Simulation summary

With r2SCAN meta-GGA, we obtain for Nb4Zn (C2/m) a ⟨V_Bader⟩(Nb) of 17.6 Å3 and a ⟨V_Bader⟩(Zn) of 16.4 Å3. Calculations on Ca₁₀(AsO₄)₆S (P3̄) with r2SCAN meta-GGA yield a ⟨V_Bader⟩(Ca) of 12.4 Å3, a ⟨V_Bader⟩(As) of 7.4 Å3, a ⟨V_Bader⟩(O) of 15.1 Å3 and a ⟨V_Bader⟩(S) of 36.7 Å3. With r2SCAN+rVV10, we obtain for AgBSe2 (P-1) a ⟨V_Bader⟩(Ag) of 22.4 Å3, a ⟨V_Bader⟩(B) of 8.2 Å3 and a ⟨V_Bader⟩(Se) of 30.4 Å3. Calculations on La2TaIr3 (R-3m) with r2SCAN meta-GGA yield a ⟨V_Bader⟩(La) of 19.3 Å3, a ⟨V_Bader⟩(Ta) of 15.2 Å3 and a ⟨V_Bader⟩(Ir) of 22.3 Å3. With r2SCAN+rVV10, we obtain for C₈H₃Cl₂FN₂ (P2₁/c) a ⟨V_Bader⟩(C) of 8.8 Å3, a ⟨V_Bader⟩(H) of 5.9 Å3, a ⟨V_Bader⟩(N) of 15.3 Å3, a ⟨V_Bader⟩(Cl) of 28.8 Å3 and a ⟨V_Bader⟩(F) of 15.7 Å3. Calculations on Ba₆ZrS₈ (Fm3̄m) with r2SCAN+rVV10 yield a ⟨V_Bader⟩(Ba) of 28.1 Å3, a ⟨V_Bader⟩(Zr) of 13.1 Å3 and a ⟨V_Bader⟩(S) of 36.0 Å3. With r2SCAN meta-GGA, we obtain for Sr₂In₇Ga (P4̄m2) a ⟨V_Bader⟩(Sr) of 22.7 Å3, a ⟨V_Bader⟩(In) of 30.3 Å3 and a ⟨V_Bader⟩(Ga) of 26.1 Å3. Calculations on Na₃PaF₈ (sodium octafluoroprotactinate(V)) (Pm3̄m) with r2SCAN meta-GGA yield a ⟨V_Bader⟩(Na) of 8.1 Å3, a ⟨V_Bader⟩(Pa) of 14.7 Å3 and a ⟨V_Bader⟩(F) of 14.8 Å3. With r2SCAN+U, we obtain for La₄V₅Si₄O₂₂ (P1̄) a ⟨V_Bader⟩(La) of 17.7 Å3, a ⟨V_Bader⟩(V) of 7.7 Å3, a ⟨V_Bader⟩(Si) of 2.7 Å3 and a ⟨V_Bader⟩(O) of 13.5 Å3. Calculations on Fe₆GaGe (P6̄m2) with r2SCAN meta-GGA yield a ⟨V_Bader⟩(Fe) of 11.5 Å3, a ⟨V_Bader⟩(Ga) of 13.4 Å3 and a ⟨V_Bader⟩(Ge) of 15.2 Å3. Calculations on Nd2NiO4 (I4/mmm) with r2SCAN+U yield a ⟨V_Bader⟩(Nd) of 16.4 Å3, a ⟨V_Bader⟩(Ni) of 7.6 Å3 and a ⟨V_Bader⟩(O) of 12.5 Å3. Calculations on Ti₂Zn₅Al (Pbam) with r2SCAN meta-GGA yield a ⟨V_Bader⟩(Ti) of 11.2 Å3, a ⟨V_Bader⟩(Zn) of 16.1 Å3 and a ⟨V_Bader⟩(Al) of 14.5 Å3. Calculations on Ti3Mo2Au (P4/mmm) with r2SCAN meta-GGA yield a ⟨V_Bader⟩(Ti) of 10.5 Å3, a ⟨V_Bader⟩(Mo) of 20.9 Å3 and a ⟨V_Bader⟩(Au) of 23.4 Å3. Calculations on GaGeF₅ (Immm) with r2SCAN meta-GGA yield a ⟨V_Bader⟩(Ga) of 6.4 Å3, a ⟨V_Bader⟩(Ge) of 14.8 Å3 and a ⟨V_Bader⟩(F) of 15.5 Å3. Calculations on BaZnSnS₄ (Fdd2) with r2SCAN+rVV10 yield a ⟨V_Bader⟩(Ba) of 26.7 Å3, a ⟨V_Bader⟩(Zn) of 13.5 Å3, a ⟨V_Bader⟩(Sn) of 18.1 Å3 and a ⟨V_Bader⟩(S) of 31.1 Å3. Calculations on CaScSi₃O₈(OH) (P1̄) with r2SCAN meta-GGA yield a ⟨V_Bader⟩(Ca) of 12.3 Å3, a ⟨V_Bader⟩(Sc) of 8.4 Å3, a ⟨V_Bader⟩(H) of 1.3 Å3, a ⟨V_Bader⟩(Si) of 2.7 Å3 and a ⟨V_Bader⟩(O) of 15.9 Å3. With r2SCAN+rVV10, we obtain for C₂₂H₂₄O₁₆Pr₂ (P1̄) a ⟨V_Bader⟩(Pr) of 16.4 Å3, a ⟨V_Bader⟩(H) of 5.2 Å3, a ⟨V_Bader⟩(C) of 9.0 Å3 and a ⟨V_Bader⟩(O) of 16.3 Å3. With r2SCAN meta-GGA, we obtain for La2AuIn3 (Pmm2) a ⟨V_Bader⟩(La) of 24.5 Å3, a ⟨V_Bader⟩(Au) of 29.4 Å3 and a ⟨V_Bader⟩(In) of 28.5 Å3. Calculations on Zr₃Mn₂Al (P4/mmm) with r2SCAN meta-GGA yield a ⟨V_Bader⟩(Zr) of 17.9 Å3, a ⟨V_Bader⟩(Mn) of 19.6 Å3 and a ⟨V_Bader⟩(Al) of 21.2 Å3. Calculations on Pd8InSi2 (C2/m) with r2SCAN meta-GGA yield a ⟨V_Bader⟩(Pd) of 16.9 Å3, a ⟨V_Bader⟩(In) of 15.5 Å3 and a ⟨V_Bader⟩(Si) of 9.4 Å3. With r2SCAN meta-GGA, we obtain for Y2Ni2In3 (C2/m) a ⟨V_Bader⟩(Y) of 16.8 Å3, a ⟨V_Bader⟩(Ni) of 19.2 Å3 and a ⟨V_Bader⟩(In) of 24.0 Å3. With r2SCAN meta-GGA, we obtain for Sr₆Pd₂PtN (P2₁/c) a ⟨V_Bader⟩(Sr) of 22.4 Å3, a ⟨V_Bader⟩(Pd) of 47.0 Å3, a ⟨V_Bader⟩(Pt) of 44.1 Å3 and a ⟨V_Bader⟩(N) of 22.9 Å3. With r2SCAN+rVV10, we obtain for Ra₄SiI₄ (C2/m) a ⟨V_Bader⟩(Ra) of 36.7 Å3, a ⟨V_Bader⟩(Si) of 57.5 Å3 and a ⟨V_Bader⟩(I) of 53.8 Å3. Calculations on Fr2Li2P2Se6 (C2/m) with r2SCAN+rVV10 yield a ⟨V_Bader⟩(Fr) of 43.6 Å3, a ⟨V_Bader⟩(Li) of 4.0 Å3, a ⟨V_Bader⟩(P) of 14.8 Å3 and a ⟨V_Bader⟩(Se) of 39.5 Å3.